How well do first-principles methods describe ZrTiAs (I4/mmm)?

Lattice constant c
- expt.: 14.802 Å (La2Sb type)
- calculated, r2SCAN meta-GGA: 14.86 Å

Lattice constant a
- expt.: 3.793 Å (La2Sb type)
- calculated, r2SCAN meta-GGA: 3.778 Å